CoAl2 [P-3m1], at 2 GPa; PBEsol; a: 2.743 Å; c-axis length: 6.038 Å; theoretical density: 4.766 g/cm^3; mean nearest-neighbour distance: 2.419 Å; shortest Co–X distance (X in the first shell): 2.419 Å; longest Co bond length in the first coordination shell: 2.419 Å
GaAlPAs [R3m]; PBEsol+D3 (remark: doubtful); CBM effective mass: 0.12 m₀
moissanite-6H (carborundum), ε_biax = +1.5% in the (0001) plane, all other strains zero; GW (G0W0@PBE); computed min. direct gap: 4.040 eV [measured: unstrained SiC (cubic, F-43m): smallest direct gap 6.0 eV (300 K)]
Ru4GeSi3 [R3], ε_biax = +3% in the (0001) plane, all other strains zero; WC (remark: doubtful: the gap is so narrow that the bands may be crossed or inverted); computed E_gap: 0.09 eV